Calculated properties

C4H12Br4CuN2 in C2/c, at 12 GPa by HSE06+D3 => longest distance from N to its first shell of neighbours 1.031 Å, change in volume -28.96 %
Sr$_{5}$N$_{2}$Se$_{2}$ in C2/m, No. 12, 6 GPa by hybrid DFT (HSE06) => longest distance from N to its first shell of neighbours 2.747 Å, change in volume -10.16 %
C$_{6}$H$_{11}$NO$_{5}$ in P1, No. 1, uniaxial [010] strain of +1% by r2SCAN+D3(BJ) => longest distance from N to its first shell of neighbours 1.052 Å, mean transverse strain -0.258 %
In4N2PAs in Pmm2, at 3 GPa by DFT (r2SCAN) => longest distance from N to its first shell of neighbours 2.225 Å, change in volume -3.081 %